Computed values

With DFT-PBEsol, we obtain for a N_S center in Sc2S (#186) (1/8 substitution) an energy of substitution of 0.2 eV.

Calculations on Te substituting for S (site 2 of 3) in Cu2CdSiS4 (Pmn21) (1 in 16) with PET-OMat-S (machine-learned potential) yield an energy of substitution of 1.2 eV.

With DFT-HSE06, we obtain for Nb substituting for Pd in kotulskite (PdTe) (P63/mmc) (1 in 16) (remark: doubtful: it includes the strain energy of another functional's geometry) an energy of substitution of 0.7 eV.

With vdW-DF, we obtain for a La_Ba center in BaPt4Si4 (#87) (1/4 substitution) (remark: doubtful: it includes the strain energy of another functional's geometry) an energy of substitution of 0.5 eV.

With DFT-PBEsol, we obtain for an Al_In center (next to 4 As) in In2Ga5P2As5 (#1) (1/4 substitution) an energy of substitution of -0.6 eV.

Calculations on an Al_Mg center in ordered Mg0.25Cd0.25Zn0.5O (#111) (1/4 substitution) with DFT (LDA) (remark: doubtful: it includes the strain energy of another functional's geometry) yield an energy of substitution of -0.9 eV.

With DFT (LDA), we obtain for Ca substituting for Ru in CsCl-type RuSi (Pm-3m) (1 in 16) (remark: doubtful: it includes the strain energy of another functional's geometry) an energy of substitution of 3.8 eV.

Calculations on Sr substituting for K (site 2 of 2) in K2CaHfSe4 (P2/m) (1 in 8) with optB88-vdW (remark: doubtful: it includes the strain energy of another functional's geometry) yield an energy of substitution of -1.3 eV.

Calculations on Se substituting for As (site 2 of 4) in In3B2As4Sb (P1) (1 in 16) with DFT-r2SCAN (remark: doubtful) yield an energy of substitution of -0.1 eV.

With DFT-PBEsol, we obtain for a Hf_Ti center (next to 6 Al, 2 Cu and 4 Ti) in Ti6CuAl5 (#65) (1/18 substitution) an energy of substitution of 0.3 eV.

With DFT-r2SCAN, we obtain for a W_Mg center in antifluorite magnesium silicide (1/32 substitution) an energy of substitution of 3.2 eV.

With DFT-r2SCAN, we obtain for a P_N center in H4MnAs3NS6 (#146) (1/4 substitution) an energy of substitution of 2.4 eV.

With DFT-PBEsol, we obtain for a Pd_Cu center in SrCuGe (#198) (1/8 substitution) an energy of substitution of -1.0 eV.

Calculations on a Mo_Ti center in A15 Ti3Au (1/24 substitution) with PET-OMat-S (machine-learned potential) yield an energy of substitution of 0.4 eV.

Calculations on a Pb_Al center (site 2 of 2) in Zr8Al4CN3 (#164) (1/12 substitution) with DFT-PBEsol yield an energy of substitution of 0.2 eV.

With MACE-MPA-0 (machine-learned potential), we obtain for a Se_P center (next to 3 Ti and 3 V) in TiV3C2P2 (#156) (1/8 substitution) an energy of substitution of 0.2 eV.